Formula & System & Method & Remark & Segregation energy ΔE_seg from a bulk Ir substitutional site (negative if bound) [eV] \\
\hline
Ti solute atom at the [001] symmetric tilt Σ5 (310) grain boundary in face-centred cubic Ir & substitutional at an Ir site 0.6 Å from the GB plane, one solute per 0.94 nm² & DFT-r2SCAN & this method missed its lab check & 0.68 \\